Computed values

| compound | symmetry | experimental value | functional | result |
|---|---|---|---|---|
| tetragonal PdHfSc2 | P4/mmm, no. 123 | - | DFT (LDA) | cell volume per atom 19 Å³ per atom |
| tetragonal Cu2ScO4 | I41/a, no. 88 | - | DFT-PBEsol | formation energy per atom -1.7 eV/atom |
| Heusler MnCo2Sb | Fm-3m | - | DFT-PBEsol | net magnetization 1.5 μ_B/atom |
| 1T-NbTe2 | P-3m1 | NbTe2 (phase not stated): band gap 0 eV (metallic, no gap) | DFT (LDA) | calculated E_gap 0.0 eV |